At the r2SCAN+rVV10 level, bis(bis(trimethylsilyl)amido)tin adsorbed on bare Cu(111) (molecular adsorption, coverage 0.67 nm⁻²) shows an energy cost of deforming the surface to its adsorbed geometry of 0.02 eV, an adsorbate preparation energy of 0.57 eV, an adsorbate-slab interaction energy, excluding deformation energies of -2.98 eV and an E_ads,nl (nonlocal dispersion part of the adsorption energy) of -1.38 eV.

At the PBEsol on r2SCAN geometries level, Mn migration by the vacancy mechanism in NiAl [Pm-3m] (on Al's site, paired with a vacancy of Al, rich limits set by the pure elements or spontaneous vacancies, ignoring other compounds) (remark: the same calculation in r2SCAN missed its lab check; diffusion in real samples may be far faster) shows an activation energy for diffusion including vacancy formation in the nickel-rich limit of 3.18 eV and an activation energy for diffusion including vacancy formation in the aluminum-rich limit of 4.30 eV.